formula, system, functional, remark, ΔH(298 K) of reaction [eV]
overall reaction MoF5(g) + (5/3) (CH3)2NNH2(g) → Mo(s) + (5/3) CH3NCH2(g) + (5/6) N2(g) + 5 HF(g), -, ωB97M-V with measured sublimation enthalpies, this method missed its lab check, -0.37
reaction Ru(Me-amd)2(CO)2(g) + 5 CH3CH(CH3)OH(g) → Ru(s) + 5 CH3C(CH3)O(g) + 2 CH2CO(g) + 2 N2(g) + 6 CH4(g), "Me-amd: N,N'-dimethylacetamidinate", ωB97M(2) with measured sublimation enthalpies, the same calculation in ωB97M-V missed its lab check, 0.30
the reaction 1/2 [IrCl3]2(g) + 3/14 Si3H8(g) → Ir(s) + 9/14 SiHCl3(g) + 15/14 HCl(g), -, ωB97M(2) with measured sublimation enthalpies, the same calculation in ωB97M-V missed its lab check, -3.53
the reaction CoH(PF3)4(g) + AlH(CH3)2(g) → CoAl(s) + 4 PF3(g) + 2 CH4(g), -, ωB97M(2) with measured sublimation enthalpies and rev-vdW-DF2's formation energy of the solid, the same calculation in ωB97M-V missed its lab check, 1.30
the reaction MoO2Br2(g) + 5 SiH4(g) → MoSi2(s) + SiBr2(g) + 2 SiO(g) + 10 H2(g), -, ωB97M-V with measured sublimation enthalpies and rev-vdW-DF2's formation energy of the solid, this method missed its lab check, -0.38
reaction 1/2 [RhCl3]2(g) + 3 SiH2Cl2(g) → Rh(s) + 3 SiHCl3(g) + 3/2 H2(g), -, CCSD(T) with measured sublimation enthalpies, -, -4.97
reaction 3 Rh(CH2CHCH2)(CO)2(g) + 4/3 Si3H8(g) → Rh3Si4(s) + 3 CH3CHCH2(g) + 6 CO(g) + 23/6 H2(g), -, ωB97M-V with measured sublimation enthalpies and rev-vdW-DF2's formation energy of the solid, this method missed its lab check, -7.30
"reaction TiBr4(g) + 4/3 Si3H8(g) → TiSi2(s) + 2 SiBr2(g) + 16/3 H2(g), per TiBr4 consumed", -, ωB97M(2) with measured sublimation enthalpies and rev-vdW-DF2's formation energy of the solid, the same calculation in ωB97M-V missed its lab check, 1.78
the reaction Ni(Me-amd)2(g) → Ni(s) + HMe-amd(g) + CH3NC(CH3)NCH2(g), "HMe-amd: N,N'-dimethylacetamidine, Me-amd: N,N'-dimethylacetamidinate", ωB97M(2) with measured sublimation enthalpies, the same calculation in ωB97M-V missed its lab check, 0.86
reaction Co(Me-amd)2(g) + 2/3 Si3H8(g) → CoSi2(s) + HMe-amd(g) + CH3NCNCH3(g) + 1/2 C2H4(g) + 8/3 H2(g), "HMe-amd: N,N'-dimethylacetamidine, Me-amd: N,N'-dimethylacetamidinate", ωB97M-V with measured sublimation enthalpies and rev-vdW-DF2's formation energy of the solid, this method missed its lab check, -1.42